Crystal, Space group, Method, Remark, Total magnetic moment per atom [μB/atom]
Na2Ti2Sb2O, I4/mmm, r2SCAN+rVV10, -, 0.00
Ruddlesden-Popper barium orthostannate, I4/mmm, HSE06 hybrid DFT, -, 0.00
SrRh2Sb2, I4/mmm, r2SCAN meta-GGA, the magnetic order is undecided, 0.18
rhombohedral Li2ScIO6, R3, r2SCAN meta-GGA, -, 0.00
cubic perovskite calcium titanate, -, HSE06 hybrid DFT, -, 0.00
hexagonal LiTlI2, P63/mmc, r2SCAN+rVV10, -, 0.00
cubic perovskite cesium calcium fluoride, Pm-3m, HSE06 hybrid DFT, -, 0.00
Ba2Si2HF, Amm2, r2SCAN meta-GGA, -, 0.00
tetragonal Pb3TiO6, P4bm, GGA-PBEsol, -, 0.00
orthorhombic LiBe2B4, Immm, r2SCAN meta-GGA, -, 0.00
Tl2Ag2SiS4, Ibam, r2SCAN meta-GGA, -, 0.00
cubic LiRh2Sn, Fm-3m, r2SCAN meta-GGA, -, 0.00
trigonal Cu2ZnAl2, P-3m1, GGA-PBEsol, -, 0.00
spinel magnesium indium selenide, -, r2SCAN meta-GGA, -, 0.00
orthorhombic Rb2PdH2, Fdd2, r2SCAN meta-GGA, -, 0.00
Mg2CuAl3, P63/mmc, r2SCAN meta-GGA, -, 0.00
orthorhombic ordered Ga0.5Al0.5Cl2, Pnna, r2SCAN+rVV10, -, 0.00
tetragonal Ra2ZrSe4, I4/mmm, r2SCAN meta-GGA, -, 0.00
tetragonal mercury(II) molybdate, I41/a, r2SCAN+D4, -, 0.00
monoclinic Tl4SeCl2, Cc, r2SCAN+rVV10, -, 0.00
BaGaSn, P3m1, r2SCAN+rVV10, -, 0.00
orthorhombic W2MoMnB4, Pmm2, r2SCAN meta-GGA, -, 0.33
Li4PdH2F2, I4/mmm, r2SCAN meta-GGA, -, 0.00
TaO2I, Cm, r2SCAN+rVV10, -, 0.00